Simulation summary

Q: What does rev-vdW-DF2 give for the band of the Si-H stretch of SiH bonded to three Si (3 modes per cell) at the reacting site after the step Si-H* + SiCl4 → Si-SiCl3* + HCl on Si(100)-(2×1), with one H on each dimer atom (1.2 nm² cell) (remark: the product may have lower forms)?
A: The intensity-weighted average harmonic wavenumber is 2110 1/cm.